Computed values

Task: estimate the PBEsol on HSE06 geometries result for the complex formed by an O monovacancy and a substitutional Zr impurity at the Y site (V(O)–Zr(Y)) in cubic yttrium(III) oxide (charge 0, spin 1/2, on the Y site with 6 O at a mean 2.28 Å, about C1 symmetry, nucleus: Y with 5 O at 2.22 to 2.35 Å, 3.76 Å from the atom with the most spin) (remark: the isotropic part lacks core polarization).
Answer: A_iso(⁸⁹Y) -15.6 MHz and Y-89 axial HFCC b (A∥ = a_iso + 2b) -1.49 MHz